Relaxed structures from a DFT study of randomly placed Zn atoms on Si sites in NiSi (Pnma); 12.0 per 100 lattice sites, or 24% of the Si sites

They can include metastable forms, forms that only their symmetry keeps from distorting, and reference structures, such as a clean host or a free molecule. Many lattices were held, and may come from another functional. Learned potentials proposed many of the starting structures, and made any amorphous part.

A periodic cell (96 Ni, 73 Si and 23 Zn atoms), relaxed in PBEsol with the lattice free:
192
Lattice="-0.013 6.0922 -11.6816 -10.7388 -6.0986 -5.856 -10.7348 6.1076 5.838" pbc="T T T"
Ni -10.755 -0.8 -15.764
Si -12.467 0.863 -15.022
Si -9.113 2.283 -14.135
Zn -14.436 2.355 -14.072
Ni -10.727 0.631 -13.648
Ni -16.15 3.963 -13.472
Ni -10.64 3.969 -13.498
Ni -5.393 3.862 -13.439
Ni -7.996 0.786 -12.901
Ni -13.396 0.588 -12.797
Ni -8.025 3.815 -12.764
Ni -13.392 4.071 -12.757
Zn -11.77 2.303 -12.162
Si -6.332 2.212 -12.138
Si -11.716 -0.687 -12.034
Si -6.335 5.311 -11.984
Si -17.138 5.413 -12.037
Si -11.705 5.352 -11.988
Si -15.182 0.724 -11.376
Zn -9.785 0.853 -11.386
Si -9.816 -2.255 -11.284
Si -15.109 3.84 -11.305
Si -9.771 3.758 -11.238
Si -4.399 3.814 -11.235
Ni -13.6 2.176 -10.701
Ni -18.866 5.369 -10.563
Ni -13.484 5.381 -10.589
Ni -2.708 5.404 -10.555
Ni -13.442 -0.705 -10.55
Ni -8.265 -0.737 -10.53
Ni -7.98 2.306 -10.54
Ni -8.076 5.284 -10.542
Ni -16.231 2.302 -10
Ni -10.827 -3.877 -9.929
Ni -5.376 2.176 -9.897
Ni -16.246 5.227 -9.851
Ni -10.712 5.434 -9.885
Ni -5.41 5.437 -9.881
Ni -10.884 -0.752 -9.839
Ni -10.673 2.295 -9.776
Si -7.052 0.645 -9.171
Zn -12.451 3.755 -9.198
Si -1.708 3.815 -9.22
Si -17.779 6.875 -9.18
Si -12.472 6.875 -9.176
Si -12.472 -2.326 -9.119
Si -12.422 0.919 -9.146
Si -17.86 3.738 -9.091
Si -6.981 3.807 -9.135
Si -7.125 6.932 -9.147
Si -9.098 -0.769 -8.4
Si -14.33 -0.687 -8.38
Zn -14.472 2.344 -8.387
Si -3.701 2.277 -8.356
Si -19.774 5.338 -8.393
Si -14.4 5.309 -8.447
Si -9.046 5.364 -8.363
Si -3.648 5.401 -8.445
Zn -14.384 8.422 -8.373
Si -8.966 2.284 -8.335
Zn -9.118 8.429 -8.34
Ni -10.618 -2.328 -7.77
Ni -5.177 3.885 -7.788
Ni -16.044 0.632 -7.672
Ni -5.269 0.628 -7.684
Ni -10.658 0.869 -7.675
Ni -16.059 3.956 -7.699
Ni -16.051 6.799 -7.714
Ni -5.358 6.782 -7.706
Ni -10.662 3.811 -7.646
Ni -10.78 6.757 -7.639
Ni -10.747 9.96 -7.524
Ni -8.035 3.857 -7.075
Ni -13.446 -2.158 -6.977
Ni -8.051 0.656 -6.973
Ni -2.639 3.864 -6.998
Ni -8.062 -2.291 -6.928
Ni -13.355 0.804 -6.925
Ni -18.864 3.923 -6.94
Ni -13.409 3.918 -6.854
Ni -13.325 6.699 -6.926
Ni -8.009 6.805 -6.941
Ni -7.91 9.906 -6.835
Ni -13.383 10.039 -6.802
Zn -6.349 2.334 -6.35
Zn -11.813 -3.789 -6.295
Si -6.345 -0.807 -6.265
Zn -17.143 2.32 -6.3
Si -6.338 8.34 -6.349
Si -11.799 8.376 -6.339
Zn -11.706 -0.765 -6.197
Si -11.739 2.34 -6.217
Si -11.68 5.235 -6.18
Zn -6.352 5.214 -6.173
Si -11.681 11.48 -6.207
Zn -17.156 5.341 -6.11
Si -15.212 -2.368 -5.554
Si -9.778 -5.27 -5.466
Si -9.78 -2.293 -5.516
Si -15.088 0.752 -5.482
Si -15.198 3.816 -5.467
Si -4.33 3.815 -5.463
Si -15.095 6.799 -5.539
Si -9.766 6.865 -5.493
Si -9.711 9.841 -5.453
Si -9.766 0.798 -5.429
Si -4.457 0.829 -5.442
Zn -9.658 3.796 -5.364
Ni -13.645 -0.951 -4.752
Ni -18.995 2.254 -4.779
Ni -2.672 2.251 -4.786
Ni -13.517 2.368 -4.77
Ni -8.03 8.308 -4.786
Ni -13.484 8.355 -4.754
Ni -8.118 -3.788 -4.704
Ni -13.498 -3.71 -4.707
Ni -8.045 -0.726 -4.737
Ni -8.024 2.146 -4.705
Ni -13.437 5.311 -4.675
Ni -8.109 5.485 -4.648
Ni -16.195 -0.772 -4.055
Ni -5.394 -0.847 -4.071
Ni -10.869 8.357 -4.116
Ni -10.729 -3.721 -3.974
Ni -10.627 -0.849 -4.015
Ni -16.037 2.207 -4.017
Ni -10.834 2.236 -4.026
Ni -5.406 2.379 -4.036
Ni -5.317 5.333 -3.996
Ni -15.983 5.403 -3.981
Ni -10.854 5.444 -3.992
Zn -12.435 0.633 -3.415
Si -17.846 0.835 -3.379
Zn -17.742 3.807 -3.385
Si -7.11 3.823 -3.356
Si -7.109 -2.261 -3.278
Si -12.419 -2.22 -3.272
Si -1.738 0.728 -3.273
Si -6.972 0.786 -3.282
Si -12.394 3.751 -3.334
Si -12.489 6.888 -3.3
Si -7.025 6.884 -3.25
Si -3.639 -0.893 -2.587
Si -14.465 -0.711 -2.572
Si -8.968 -0.728 -2.565
Si -19.798 2.268 -2.582
Si -9.08 5.371 -2.579
Si -14.37 2.194 -2.527
Si -14.334 5.273 -2.49
Zn -9.123 8.36 -2.48
Zn -3.719 2.249 -2.416
Zn -9.034 2.291 -2.43
Ni -16.171 0.781 -1.866
Ni -5.34 4.035 -1.873
Ni -5.287 0.488 -1.834
Ni -10.653 0.617 -1.774
Ni -15.969 3.786 -1.769
Ni -10.757 3.93 -1.788
Ni -10.811 6.758 -1.786
Ni -10.801 10.042 -1.809
Ni -2.662 0.539 -1.099
Ni -7.947 0.557 -1.085
Ni -13.372 0.698 -1.128
Ni -18.735 0.888 -1.073
Ni -13.36 3.742 -1.116
Ni -8.047 4.033 -1.105
Ni -8.02 6.716 -1.096
Ni -13.418 6.882 -1.118
Zn -6.387 2.296 -0.621
Si -11.663 2.221 -0.523
Si -11.721 8.412 -0.474
Si -17.104 2.345 -0.39
Si -6.338 5.363 -0.364
Si -11.794 5.323 -0.335
Si -9.651 0.775 0.349
Si -9.753 6.831 0.33
Zn -15.181 0.813 0.43
Si -4.367 0.864 0.351
Si -15.04 3.709 0.421
Si -9.755 3.824 0.423
Ni -13.346 2.226 0.973
Ni -13.561 5.431 1.046
Ni -8.084 2.338 1.061
Ni -8.041 5.333 1.092
Ni -10.783 2.183 1.673
Ni -10.796 5.427 1.742
Ni -5.441 2.289 1.798
Ni -16.285 2.436 1.829
Zn -12.402 3.791 2.51
Si -7.093 3.789 2.556
Zn -9.011 5.295 3.326
Ni -10.693 6.845 3.995

A periodic cell (96 Ni, 73 Si and 23 Zn atoms), relaxed in PBEsol with the lattice free:
192
Lattice="0.0002 -0.0055 -11.6919 -10.7623 -9.0816 -0.0045 -10.7644 9.0841 0.0048" pbc="T T T"
Si -15.137 -2.242 -11.399
Zn -9.831 6.821 -11.372
Si -9.746 -2.277 -11.322
Si -4.425 -2.26 -11.273
Si -20.537 0.709 -11.34
Zn -15.203 0.719 -11.34
Si -4.402 0.742 -11.332
Si -9.743 0.758 -11.308
Si -15.192 3.754 -11.307
Si -9.766 3.85 -11.316
Zn -15.096 -5.271 -11.196
Zn -9.794 -5.346 -11.219
Ni -13.469 -3.586 -10.773
Ni -13.597 2.31 -10.67
Ni -8.105 5.346 -10.655
Ni -13.537 -0.817 -10.649
Ni -8.065 -0.751 -10.565
Ni -18.842 2.136 -10.575
Ni -2.773 2.061 -10.564
Ni -8.108 2.168 -10.588
Ni -8.038 -3.684 -10.549
Ni -2.739 -0.77 -10.545
Ni -18.859 -0.709 -10.542
Ni -13.66 5.319 -10.549
Ni -5.442 -3.812 -9.869
Ni -16.218 -3.552 -9.941
Ni -10.665 -0.766 -9.927
Ni -5.415 -0.717 -9.88
Ni -16.286 2.307 -9.908
Ni -10.628 2.274 -9.911
Ni -10.75 -7.053 -9.801
Ni -10.684 -3.607 -9.839
Ni -16.235 -0.871 -9.834
Ni -5.392 2.077 -9.832
Ni -10.768 5.266 -9.802
Ni -10.875 8.389 -9.825
Zn -12.382 -5.264 -9.379
Si -7.149 -5.322 -9.206
Si -17.9 -2.309 -9.151
Zn -12.4 0.774 -9.217
Zn -7.007 3.801 -9.216
Si -12.465 6.704 -9.168
Zn -12.437 -2.216 -9.094
Si -7.042 -2.244 -9.109
Si -17.815 0.715 -9.143
Si -7.055 0.772 -9.075
Si -1.724 0.773 -9.104
Zn -12.436 3.726 -9.146
Zn -14.335 -3.76 -8.452
Si -14.466 2.166 -8.508
Si -9.093 -6.915 -8.377
Si -19.853 -0.734 -8.365
Si -14.426 -0.743 -8.423
Si -9.054 -0.706 -8.391
Si -3.65 -0.737 -8.395
Si -8.953 2.273 -8.36
Si -3.642 2.352 -8.402
Si -9.065 5.265 -8.421
Si -9.036 -3.771 -8.324
Si -14.491 5.185 -8.299
Ni -16.163 3.6 -7.778
Ni -5.287 -2.186 -7.702
Ni -16.138 0.748 -7.696
Ni -5.253 0.713 -7.656
Ni -10.584 3.636 -7.655
Ni -5.24 3.81 -7.746
Ni -10.71 6.849 -7.715
Ni -10.795 -8.389 -7.618
Ni -10.657 -5.324 -7.639
Ni -16.146 -2.221 -7.638
Ni -10.63 -2.18 -7.589
Ni -10.635 0.809 -7.572
Ni -13.26 -5.41 -6.96
Ni -8.078 -5.435 -7.01
Ni -18.801 -2.297 -6.984
Ni -8.04 -2.152 -6.963
Ni -2.745 -2.236 -6.999
Ni -18.742 0.753 -6.963
Ni -13.554 3.558 -7.002
Ni -13.407 -2.119 -6.878
Ni -8.06 0.69 -6.914
Ni -13.413 0.785 -6.945
Ni -2.646 0.756 -6.925
Ni -8.091 3.858 -6.937
Si -11.779 -3.754 -6.372
Zn -6.413 -3.834 -6.296
Zn -11.893 5.187 -6.331
Si -6.323 5.211 -6.308
Si -11.698 -6.843 -6.168
Si -17.11 -0.75 -6.21
Si -1.007 -0.837 -6.194
Si -11.748 -0.678 -6.197
Si -6.331 -0.724 -6.235
Si -17.11 2.261 -6.18
Si -11.776 2.312 -6.216
Zn -6.35 2.335 -6.216
Si -9.768 -5.268 -5.493
Zn -15.091 -5.235 -5.471
Si -4.467 -2.378 -5.487
Si -15.165 -2.331 -5.483
Si -9.749 -2.279 -5.483
Si -9.8 3.891 -5.481
Si -9.813 6.671 -5.534
Si -9.781 0.805 -5.371
Si -4.375 0.834 -5.423
Zn -15.269 3.835 -5.45
Zn -20.519 0.731 -5.309
Zn -15.129 0.778 -5.337
Ni -13.348 -3.662 -4.782
Ni -18.848 -0.966 -4.756
Ni -2.843 -0.887 -4.803
Ni -8.055 5.293 -4.79
Ni -13.464 -6.801 -4.719
Ni -8.084 -6.669 -4.699
Ni -8.167 -3.775 -4.679
Ni -13.497 -0.918 -4.739
Ni -8.077 -0.747 -4.716
Ni -8.172 2.349 -4.683
Ni -13.475 2.438 -4.732
Ni -13.575 5.342 -4.617
Ni -16.3 -3.71 -4.056
Ni -10.778 -3.738 -4.071
Ni -10.746 2.419 -4.051
Ni -10.803 8.045 -4.077
Ni -10.805 -6.595 -4.003
Ni -16.265 -0.914 -4.016
Ni -10.702 -0.846 -4.035
Ni -5.446 -0.764 -4.047
Ni -10.874 5.286 -4.007
Ni -5.431 -3.689 -3.869
Ni -16.352 2.301 -3.929
Ni -5.375 2.251 -3.909
Si -17.926 0.701 -3.455
Zn -1.597 0.681 -3.355
Zn -12.403 0.765 -3.417
Si -7.065 0.828 -3.354
Si -12.514 -5.232 -3.321
Si -7.075 -5.215 -3.279
Si -7.092 -2.266 -3.299
Si -12.441 -2.245 -3.269
Si -12.496 3.804 -3.272
Si -7.069 3.814 -3.294
Si -12.539 6.801 -3.289
Si -17.89 -2.372 -3.237
Si -19.83 -0.891 -2.611
Si -14.453 -0.712 -2.598
Si -3.707 -0.692 -2.618
Si -14.497 2.162 -2.633
Si -9.122 -6.79 -2.513
Zn -14.491 -3.757 -2.52
Si -9.091 -3.782 -2.507
Si -9.035 -0.708 -2.517
Si -9.049 2.342 -2.53
Si -3.614 2.295 -2.477
Si -14.447 5.298 -2.414
Zn -9.168 5.304 -2.381
Ni -10.736 -5.186 -1.893
Ni -16.248 0.692 -1.921
Ni -10.86 6.985 -1.873
Ni -10.562 -8.489 -1.847
Ni -10.697 -2.212 -1.796
Ni -5.368 -2.219 -1.769
Ni -16.146 -2.149 -1.794
Ni -10.637 0.809 -1.764
Ni -5.379 0.771 -1.8
Ni -10.785 3.588 -1.795
Ni -5.406 3.693 -1.803
Ni -16.127 3.768 -1.782
Ni -18.817 0.69 -1.181
Ni -13.319 -5.303 -1.124
Ni -8.002 -5.292 -1.134
Ni -8.027 -2.258 -1.109
Ni -18.674 -2.161 -1.094
Ni -13.329 -2.11 -1.136
Ni -2.762 -2.114 -1.121
Ni -2.743 0.653 -1.1
Ni -13.398 0.776 -1.146
Ni -8.005 0.807 -1.126
Ni -13.518 3.621 -1.149
Ni -7.967 3.692 -1.03
Zn -11.708 -6.883 -0.416
Si -11.706 -3.794 -0.36
Si -6.377 -3.79 -0.39
Si -6.376 -0.721 -0.378
Si -1.014 -0.725 -0.361
Si -17.168 2.209 -0.427
Zn -11.837 5.299 -0.421
Si -6.334 5.296 -0.411
Si -17.127 -0.714 -0.326
Si -11.743 -0.668 -0.344
Si -11.777 2.255 -0.288
Si -6.318 2.29 -0.285

A periodic cell (96 Ni, 73 Si and 23 Zn atoms), relaxed in PBEsol with the lattice free:
192
Lattice="5.4033 0.014 -11.6991 10.802 6.0453 5.8389 5.3934 -12.0894 0.0126" pbc="T T T"
Si 6.406 -2.17 -11.291
Ni 7.902 -6.71 -10.579
Ni 8.088 -3.781 -10.529
Ni 10.735 -9.783 -9.9
Ni 10.879 -6.74 -9.866
Ni 10.78 -3.789 -9.85
Ni 5.205 -0.819 -9.888
Zn 14.615 -8.292 -9.215
Si 9.112 -5.381 -9.159
Si 9.013 0.745 -9.166
Zn 9.107 -8.231 -9.064
Si 9.087 -2.245 -9.143
Zn 12.66 -9.752 -8.458
Si 12.584 -6.865 -8.424
Si 7.056 -6.809 -8.353
Si 7.137 -3.754 -8.406
Zn 7.05 -0.763 -8.377
Si 12.455 -0.74 -8.397
Si 12.523 -3.734 -8.29
Ni 10.915 -11.156 -7.729
Ni 11.039 -8.259 -7.681
Ni 10.877 -5.295 -7.697
Ni 16.297 -5.33 -7.656
Ni 5.415 -2.48 -7.686
Ni 10.793 -2.274 -7.706
Ni 10.799 0.745 -7.659
Ni 16.323 -8.231 -7.568
Ni 13.443 -5.379 -6.956
Ni 8.094 -5.227 -6.979
Ni 13.563 -2.12 -7.048
Ni 13.505 0.78 -6.984
Ni 13.511 3.795 -6.968
Ni 7.876 -8.323 -6.896
Ni 8.194 -2.354 -6.913
Ni 8.285 0.763 -6.888
Ni 13.626 -8.194 -6.83
Zn 4.472 -0.71 -6.37
Si 15.251 -0.736 -6.286
Si 9.822 2.334 -6.259
Si 15.212 5.345 -6.278
Zn 9.759 -9.694 -6.23
Zn 9.7 -6.907 -6.227
Si 15.223 -6.713 -6.196
Si 9.839 -3.825 -6.219
Zn 15.111 -3.773 -6.173
Si 9.811 -0.81 -6.217
Si 15.163 2.307 -6.19
Si 6.424 0.83 -5.589
Si 11.826 -8.366 -5.504
Si 11.664 -5.404 -5.484
Si 6.426 -5.293 -5.484
Si 17.205 -5.256 -5.512
Si 6.375 -2.233 -5.474
Si 11.755 0.736 -5.506
Si 17.198 0.838 -5.52
Si 6.242 -8.361 -5.378
Si 17.135 -2.284 -5.382
Zn 11.873 -2.245 -5.404
Si 11.816 3.818 -5.409
Ni 8.045 -3.726 -4.767
Ni 2.696 -0.764 -4.84
Ni 13.52 -0.528 -4.811
Ni 7.856 -6.946 -4.718
Ni 13.483 -6.769 -4.694
Ni 18.867 -6.74 -4.72
Ni 13.285 -4.061 -4.727
Ni 18.826 -3.852 -4.707
Ni 8.078 -0.739 -4.717
Ni 13.426 2.246 -4.744
Ni 8.126 2.274 -4.699
Ni 8.003 -9.745 -4.648
Ni 5.442 -3.846 -4.056
Ni 5.518 -0.615 -4.063
Ni 16.187 -0.611 -4.067
Ni 10.769 2.25 -4.057
Ni 16.172 2.305 -4.059
Ni 10.855 -9.83 -3.966
Ni 10.879 -6.952 -4.012
Ni 5.344 -6.672 -4.046
Ni 16.209 -6.717 -4.023
Ni 10.728 -3.864 -4.045
Ni 16.27 -3.893 -3.984
Ni 10.702 -0.641 -4.04
Zn 14.504 -2.328 -3.524
Si 3.704 0.714 -3.42
Si 9.096 -8.287 -3.333
Si 14.545 -8.276 -3.294
Zn 9.093 -5.434 -3.317
Si 14.496 -5.232 -3.303
Si 19.95 -5.213 -3.253
Si 9.14 -2.298 -3.315
Zn 3.766 -2.215 -3.32
Si 14.508 0.789 -3.301
Si 14.454 3.771 -3.297
Si 9.098 0.768 -3.232
Si 7.193 -3.82 -2.57
Si 12.48 -3.782 -2.564
Si 12.576 -0.807 -2.648
Si 7.121 -9.926 -2.526
Si 7.027 -6.816 -2.509
Si 12.541 -6.826 -2.531
Si 17.938 -6.712 -2.481
Si 17.909 -3.765 -2.512
Zn 1.669 -0.766 -2.539
Si 7.126 -0.779 -2.528
Si 7.122 2.326 -2.466
Si 12.463 2.277 -2.542
Ni 10.938 -2.229 -2.013
Ni 10.971 0.679 -1.913
Ni 10.909 3.902 -1.877
Ni 5.562 -8.454 -1.785
Ni 10.781 -8.252 -1.831
Ni 10.955 -5.383 -1.823
Ni 16.161 -5.28 -1.83
Ni 5.466 -5.155 -1.835
Ni 5.544 -2.35 -1.76
Ni 16.192 -2.308 -1.769
Ni 5.45 0.75 -1.85
Ni 16.221 0.822 -1.812
Ni 18.92 -5.217 -1.162
Ni 13.548 -2.289 -1.156
Ni 2.925 0.794 -1.17
Ni 13.531 0.775 -1.171
Ni 8.151 -8.302 -1.11
Ni 13.561 -8.236 -1.134
Ni 8.043 -5.337 -1.077
Ni 13.54 -5.311 -1.118
Ni 2.748 -5.037 -1.072
Ni 8.046 -2.284 -1.139
Ni 8.061 0.745 -1.149
Ni 13.478 3.737 -1.146
Ni 2.752 -2.358 -0.996
Si 4.43 -0.812 -0.49
Si 9.872 -9.78 -0.396
Zn 4.317 -6.853 -0.443
Si 15.209 -6.813 -0.36
Si 9.798 -6.737 -0.363
Zn 9.816 -3.721 -0.42
Zn 9.794 -0.819 -0.385
Si 15.172 -0.757 -0.431
Zn 9.826 2.244 -0.442
Si 4.443 -3.761 -0.324
Si 15.16 -3.793 -0.341
Si 15.16 2.292 -0.317
Si 11.763 -5.238 0.338
Si 6.379 0.74 0.319
Si 11.732 0.703 0.323
Zn 6.445 -11.401 0.369
Si 6.437 -8.35 0.438
Si 6.345 -5.297 0.365
Zn 17.173 -5.321 0.409
Si 6.419 -2.27 0.439
Si 11.795 3.844 0.413
Zn 11.773 -8.312 0.49
Zn 11.804 -2.204 0.467
Ni 8.15 -9.858 0.993
Ni 13.512 -0.509 1.038
Ni 8.034 -6.694 1.083
Ni 13.465 -6.713 1.13
Ni 13.423 -3.912 1.097
Ni 2.806 -0.826 1.054
Ni 13.364 2.215 1.059
Ni 8.006 -3.799 1.204
Ni 7.983 -0.706 1.168
Ni 8.038 2.131 1.156
Ni 15.989 -6.885 1.839
Ni 10.767 -6.581 1.837
Ni 5.349 -0.72 1.787
Ni 5.35 2.027 1.823
Ni 10.797 2.265 1.842
Ni 10.727 -3.885 1.927
Ni 16.109 -3.789 1.867
Ni 10.723 -0.592 1.922
Si 14.476 -5.257 2.544
Si 9.161 -2.238 2.481
Si 9.036 3.718 2.46
Si 9.061 -5.29 2.623
Zn 14.445 -2.185 2.566
Si 9.091 0.77 2.576
Si 14.476 0.817 2.592
Si 12.516 -6.782 3.281
Si 12.487 -3.723 3.278
Si 7.046 2.266 3.293
Si 12.512 2.374 3.281
Zn 12.56 -0.732 3.429
Ni 16.117 -5.188 4.014
Ni 10.817 -2.287 4.037
Ni 10.8 0.9 4.076
Ni 10.721 3.711 4.057
Ni 13.534 -5.256 4.722
Ni 13.43 -2.483 4.883
Si 15.208 -3.725 5.543
